a-InGaZnO4 (low density, 5.24 g/cc), O atom (bonded to 1 In and 2 Ga; 2.55 Å from the defect) at an O vacancy holding one H (charge -1; as H on metal; the missing O was bonded to 2 Ga and 1 Zn; nearest metals Ga at 1.4 Å, Ga at 1.4 Å, Zn at 1.9 Å, Ga at 3.8 Å and In at 3.8 Å)
functional: LAK on r²SCAN geometries
remark: such values missed their lab check; a learned potential made the glass; metals trap two of the electrons, and in HSE06 such forms are almost never as stable as charge +1
¹⁷O quadrupolar coupling constant C_Q: 4.78 MHz